{"compound": "amorphous InGaZnO4 with 6.9 OH groups/nm²", "system": "surface Ga atom (bonded to 4 O; 2.0 Å below the surface's top heavy atom; one of 2 alike)", "method": "r²SCAN ΔSCF on r²SCAN+rVV10 geometries", "remark": "its lab check passed, but had no case like this; one small patch, and a learned potential made the glass; the surface is metastable, as it has a lower form; its calibration, in a metal, may not carry over", "binding energy Eb of the gallium 2p3/2 level with respect to the vacuum level on a scale anchored to one measured peak [eV]": 1121.90}
{"compound": "clean GaN(10-10)", "system": "surface Ga atom (bonded to 3 N, and to F of the adsorbate; level with the adsorbate-free surface's top heavy atom) beside reacted HF (split into F (on Ga) and H (on N)), at a coverage of 1.01/nm²", "method": "HSE06 ΔSCF on r²SCAN+rVV10 geometries", "remark": "its lab check passed, but had no case like this; its calibration, in a metal, may not carry over; other products may be lower", "binding energy Eb of the gallium 2p3/2 level with respect to the vacuum level of the surface without adsorbates (calibrated to one measured line) [eV]": 1121.97}
{"compound": "clean GaAs(110)", "system": "surface Ga atom (bonded to 3 As, and to O of the adsorbate; 0.5 Å below the adsorbate-free surface's top heavy atom) beside intact adsorbed MeOH, at a coverage of 0.74/nm²", "method": "HSE06 ΔSCF on r²SCAN+rVV10 geometries", "remark": "its lab check passed, but had no case like this; its calibration, in a metal, may not carry over", "binding energy Eb of the gallium 2p3/2 level with respect to the vacuum level of the surface without adsorbates (calibrated to one measured line) [eV]": 1122.04}